Calculated properties

r2SCAN on HSE06 geometries run on wurtzite aluminum nitride, Be(Al)-C(N), charge -1, spin 1/2, about C3v symmetry, nucleus: Al with 4 N at 1.89 to 1.93 Å, 2.94 Å from the atom with the most spin finished: ²⁷Al quadrupolar coupling constant = 3.96 MHz, N↑ − N↓ in the atom's Voronoi cell = 0.004 electrons
rev-vdW-DF2//r2SCAN+rVV10 run on MeOH adsorbed on fluorinated α-Al2O3(1-102), with 8.2 terminal F and 8.2 bridging F per nm², coverage 0.82 per nm², intact (remark: not checked against measurements; the surface is metastable, as it has a lower form; a bond of the surface opens) finished: Ead (negative values indicate attraction to the surface) = -1.99 eV
r2SCAN+rVV10 run on Be-Zr co-doped h-BN-like GaN (16.7% Be, 16.7% Zr of cation sites), constrained to be planar, stress-free, one quasi-random Ga32Be8Zr8N48 cell finished: mean Bader charge on Ga atoms = 1.67 e, mean Bader charge on Be atoms = 1.74 e, mean Bader charge on Zr atoms = 2.31 e, mean Bader charge on N atoms = -1.79 e
DFT-r2SCAN run on a-GaZnO (Ga:Zn = 1:5), O atom (bonded to 1 Ga and 2 Zn; 3.96 Å from the defect) at an O vacancy (charge +2; the missing O was bonded to 4 Zn; nearest metals Zn at 2.1 Å, Zn at 2.4 Å, Zn at 2.6 Å, Zn at 3.0 Å and Ga at 3.2 Å) (remark: not checked against measurements; a learned potential made the glass; includes a lasting rearrangement of the glass; without the cell's charged background, about 0.2 eV higher per unit of positive charge; with the core hole its sign may differ) finished: initial-state O 1s core-level binding energy shift relative to the O average in the defect-free film = -0.44 eV, O 1s BE shift (initial state only, same atom, defective minus pristine) = -0.20 eV
CCSD(T) with measured sublimation enthalpies and rev-vdW-DF2's formation energy of the solid run on reaction Sc(N(CH3)2)3(g) + 3/2 [AlI3]2(g) + 3 H2(g) → Al3Sc(s) + 3 HCN(g) + 3 CH4(g) + 9 HI(g) finished: heat of reaction at 298 K (ΔH) = 11.66 eV
RPBE//r2SCAN+rVV10 run on α-cristobalite SiO2(101) with 4.9 single silanols per nm², reaction O-Zr(NEtMe)3* → O-Zr(NEtMe)(NMeCHMe)* + HNEtMe (hydrogen transfer between ligands; following O-H* + Zr(NEtMe)4 → O-Zr(NEtMe)3* + HNEtMe; the grafted Zr is bonded to one O and one OH of the surface), 1.63 nm² cell (remark: not checked against measurements; other bonds change too) finished: reaction energy to the separated products = 0.74 eV, surface reaction energy before desorption of the gaseous product = 0.68 eV, E_des of the gas-phase product = 0.06 eV
HSE06 on r2SCAN geometries run on a-InGaO (In:Ga = 2:1), O atom (bonded to 3 In and 1 Ga; 3.66 Å from the defect) at an O vacancy (charge +2; the missing O was bonded to 4 In; nearest metals In at 2.2 Å, In at 2.4 Å, In at 2.6 Å, In at 2.7 Å and In at 3.5 Å) (remark: such values missed their lab check; a learned potential made the glass) finished: ¹⁷O QCC (C_Q) = 1.93 MHz
PBEsol ΔSCF on r2SCAN+rVV10 geometries run on hydroxylated anatase TiO2(001) surface (4.7 terminal OH/nm²), surface Ti atom (bonded to 5 O, and to O of the adsorbate; 1.6 Å below the adsorbate-free surface's top heavy atom) beside intact adsorbed O3, coverage 0.78 per nm² (remark: the real surface's full reconstruction is left out; less sure for a transition metal in a compound) finished: EB(Ti 2p3/2) − EB(substrate Ti 2p3/2) = 0.00 eV
RPBE on rescaled r2SCAN geometries run on orthorhombic nickel monosilicide (NiSi) (Pnma), N-O pair (both atoms off-center substitutionals on Ni sites), MnP type structure, 96-site supercell, 3.24 Å apart, on lattice sites 3.34 Å apart, sharing 1 host neighbour, N beside 3 Si and 1 Ni, O beside 3 Si (remark: not checked against measurements; may include binding to the vacancies beside the guests; the interaction reaches far, so further shells and periodic images may matter) finished: binding energy (positive for attraction) = -0.373 eV
DFT-r2SCAN run on tetragonal Ru2Al3 (I4/mmm), Cu diffusion via vacancies, on Al's site, paired with a vacancy of Al (remark: this method missed its lab check; an upper bound) finished: activation energy for diffusion with a frozen-in vacancy concentration = 0.91 eV
DFT-r2SCAN run on a-GaZnO (Ga:Zn = 5:1), Ga atom (bonded to 4 O; 3.61 Å from the defect) at an O vacancy with one H 3.9 Å away (charge -1; as H on metal; the missing O was bonded to 2 Ga and 2 Zn; the metals nearest to the vacant site are Ga at 1.4 Å, Ga at 1.7 Å, Ga at 2.1 Å, Ga at 3.0 Å and Ga at 3.6 Å) (remark: not checked against measurements; a learned potential made the glass; metals trap two of the electrons; without the cell's charged background, about 0.2 eV higher per unit of positive charge; with the core hole its sign may differ) finished: initial-state Ga 1s core-level binding energy shift relative to the Ga average in the defect-free film = 0.01 eV, Ga 1s BE shift (initial state only, same atom, defective minus pristine) = -0.01 eV
DFT-PBEsol run on hexagonal cadmium selenide (CdSe) (P63mc), wurtzite structure, in shear on (0001) along [2-1-10], other stresses relaxed (remark: not checked against measurements) finished: γ_eng at τ_peak = 28 %
HSE06-D3(BJ)//r2SCAN+rVV10 run on otherwise hydrogen-terminated Ge(001) 2x1 surface, reaction SiH2Cl2(g) → SiH2Cl* + Cl* (dissociative adsorption; SiH2Cl goes to the Ge atom and Cl to the Ga atom) at the two atoms of one dimer (bare Ge and bare Ga), 2.56 nm² cell (remark: not checked against measurements) finished: binding energy before reaction (negative if bound) = -0.69 eV
r2SCAN + Landauer transport run on Mg at the Σ17 (530)[001] symmetric tilt grain boundary in bcc Mo, substituting for Mo, 3.46 solute atoms per nm² (remark: this method missed its lab check on pure metals' clean boundaries; may not be converged) finished: additional specific resistance due to the solute = 0.23 fΩ m², RA = 1.09 fΩ m², R̄ = 56.7 %, Landauer conductance per unit area = 0.5198 ×10¹⁵ S/m²
G0W0@ωB97X-D3(BJ)//ωB97X-D3(BJ) run on gaseous AlMe3(SMe2), name: (dimethyl sulfide)trimethylaluminium (remark: not checked against measurements) finished: binding energy of occupied level 2, counted from the highest, with levels of like energy grouped = 10.0 eV, binding energy of occupied level 3, counted from the highest, with levels of like energy grouped = 11.9 eV, binding energy of occupied level 4, counted from the highest, with levels of like energy grouped = 12.9 eV, binding energy of occupied level 5, counted from the highest, with levels of like energy grouped = 13.3 eV, binding energy of occupied level 6, counted from the highest, with levels of like energy grouped = 13.8 eV, binding energy of occupied level 7, counted from the highest, with levels of like energy grouped = 15.2 eV
binary-encounter-Bethe (BEB) theory on G0W0 levels//ωB97X-D3(BJ) run on gaseous Re(OH), name: hydroxorhenium (remark: not checked against measurements) finished: ionization rate constant Kiz for Maxwellian electrons at Te = 2 eV = 9.8e-16 m³/s, ionization rate constant Kiz for Maxwellian electrons at Te = 3 eV = 5e-15 m³/s, ionization rate constant Kiz for Maxwellian electrons at Te = 5 eV = 2.2e-14 m³/s, ionization rate constant Kiz for Maxwellian electrons at Te = 10 eV = 8.5e-14 m³/s
harmonic transition-state theory on RPBE//rev-vdW-DF2 run on dissociation of adsorbed HCOOH into adsorbed COOH and H on the Ir(111) surface precovered with 1.9 MeCp ligands per nm², 1.61 nm² cell finished: log10 kb (s⁻¹ per site, unit coverages) at 300 °C = 1.6
HSE06 on r2SCAN+rVV10 geometries run on wurtzite AlN co-doped with Li (8.33% of cation sites) and Si (16.7% of cation sites), stress-free, one quasi-random Al36Si8Li4N48 cell, lowest unconstrained path found for polarization reversal in 48 formula units (remark: not checked against measurements) finished: energy barrier to polarisation reversal, ΔEb = 89.5 meV per formula unit
LAK on r2SCAN geometries run on amorphous In-Ga oxide (In:Ga = 1:2), Ga atom (bonded to 4 O; 3.80 Å from the defect) at an O vacancy holding two H (charge +2; as one H on metal and a hydroxyl; the missing O was bonded to 1 In and 2 Ga; nearest metals Ga at 1.9 Å, In at 2.2 Å, Ga at 2.5 Å, Ga at 2.8 Å and Ga at 3.6 Å) (remark: such values missed their lab check; a learned potential made the glass) finished: C_Q (e²qQ/h) of ⁷¹Ga = 20.6 MHz
ωB97X-D3(BJ) run on reactant adduct in the vapor-phase ligand-exchange step ScBr3 + SiH2Cl2 → ScHBr2 + SiHBrCl2, singlet finished: molar entropy at 298 K and 1 bar referenced to the isolated reactants = -152.9 J/(mol K), bond length d_Sc–Cl of the additional bond between the two reacting species = 2.56 Å, Sc-Cl MBO (additional reactant–reactant bond) = 0.42, overall charge on the first reactant's atoms by Hirshfeld (stockholder) partitioning = -0.25 e
DFT-HSE06 run on monoclinic (P21/c) HfO2 with Li on 6.25% of the cation sites and compensating vacancies on 4.69% of the O sites, stress-free, one quasi-random Hf30Li2O61 cell (remark: not checked against measurements) finished: pseudocubic short-axis length = 5.132 Å, intermediate axis length of the pseudocubic unit cell = 5.148 Å, largest of the three pseudocubic cell lengths = 5.299 Å
r2SCAN+rVV10 run on non-crystalline Y2Si2O7, reaction Si-O + NH3 → Si-NH2 + H-O of one molecule with one Si-O bond, mean over 3 typical bonds (remark: barely checked against measurements; a learned potential made the glass; probably about 0.2 eV too low, to judge by coupled cluster on molecules; the search is unsure in glasses with a metal; at some sites a higher saddle may lie on the way; at some sites it includes a lasting rearrangement of the glass; at some sites the H passes by way of another atom) finished: energy of the transition state with respect to the separated reactants (free molecule and glass) = 2.48 eV
r2SCAN+rVV10 run on H-decorated V_S near the interface between amorphous HfO2 and monolayer MoS2, 1.5 Å into the monolayer MoS2 from interface 1 (remark: one site in one model; the passivant doesn't stay bonded at the defect; a broken-symmetry spin state; its depth differs with its charge; not checked against measurements) finished: energy required to remove the H atom to a free neutral atom at fixed defect charge 0 = 3.34 eV
DFT-PBEsol run on GaN(10-10) surface with each top-layer Ga capped by one NH2 and each top-layer N by one H, band of the Ga-N stretch of NH2 bonded to Ga (2 modes per cell) at the reacting site before the step N-H* + SiMe3(NMe2) → N-SiMe3* + HNMe2, 1.0 nm² cell (remark: not checked against measurements) finished: infrared band strength per cell for out-of-plane polarisation = 28 km/mol